[DFT-PBEsol] SnGe₁₁ (space group R3, #146), neutral Ge vacancy (site 4 of 7), Sn-rich environment, 48 atoms per supercell: formation energy = 1.91 eV
[MACE-MPA-0+D3(BJ) (machine-learned potential)] Pd₃Zn₂O₈ (space group C2/m, #12), neutral Zn-on-Pd antisite defect (site 1 of 2), supercell size: 26 atoms, reference: pure elements: formation energy = -1.09 eV
[DFT-r2SCAN] MgSc₃Fe₈ (space group R3m, #160), neutral Fe vacancy (site 3 of 4), supercell size: 36 atoms, reference: pure elements (remark: doubtful: it includes the strain energy of another functional's geometry): formation energy = 2.02 eV
[MACE-MPA-0 (machine-learned potential)] MoIr₂Co (space group I4/mmm, #139), neutral Ir-on-Mo antisite defect, supercell size: 32 atoms, reference: pure elements: formation energy = 0.69 eV
[DFT-HSE06] NiCu₂Al (space group Cm, #8), neutral Al vacancy, supercell size: 36 atoms, reference: pure elements (remark: doubtful: it includes the strain energy of another functional's geometry): formation energy = 1.17 eV
[DFT-PBEsol] BeCd₃S₂Te₂ (space group R3m, #160), neutral H in an interstitial position, supercell size: 32 atoms, reference: pure elements (remark: doubtful): formation energy = 1.59 eV
[DFT-PBEsol] GeSe₂ (space group I4̄2d, #122), neutral Se vacancy, Ge-rich environment, 30 atoms per supercell: formation energy = 0.84 eV
[HSE06+D3(BJ)] HfSnS₄ (space group P3m1, #156), neutral S vacancy (site 4 of 8), supercell size: 48 atoms, reference: pure elements (remark: doubtful: it includes the strain energy of another functional's geometry): formation energy = 2.24 eV
[DFT-HSE06] Pt₃Pd₃GeSi₂ (space group P3, #143), neutral Pt-on-Pd antisite defect, supercell size: 27 atoms, reference: pure elements (remark: doubtful: it includes the strain energy of another functional's geometry): formation energy = 0.27 eV
[DFT-PBEsol] Mn2Al3Si2 (space group Cm), neutral Al vacancy (site 3 of 3), 35-atom cell, from the pure elements: formation energy = 1.94 eV
[DFT-PBEsol] RhPd₂In₄ (space group I4/mmm, #139), neutral Pd-on-In antisite defect, supercell size: 28 atoms, reference: pure elements: formation energy = -0.03 eV
[optB88-vdW] V₈W₅ (space group R3̄m, #166), neutral W vacancy (15-fold site), V-rich environment, 52 atoms per supercell (remark: doubtful: it includes the strain energy of another functional's geometry): formation energy = 4.65 eV